DFT results

| crystal | system | method | remark | change in standard Gibbs free energy at 25 °C [kJ mol⁻¹] |
|---|---|---|---|---|
| the aqueous conversion of [Bi(C2H5O7P2)(H2O)4] (roughly pentagonal bipyramidal, singlet, ligand bound by 1 alcohol O and 2 phosphoryl O, protonated at phosphoryl O ×2) to [Bi(C2H5O7P2)(H2O)5] (dodecahedral, singlet, ligand bound by 3 phosphoryl O, protonated at alcohol O and phosphoryl O) | balanced by liquid water; ligand, in any protonation state: 1-hydroxyethane-1,1-diphosphonate | PBE0-D3(BJ)/SMD//B3LYP-D4 with no outer waters | not checked against measurements | 9.4 |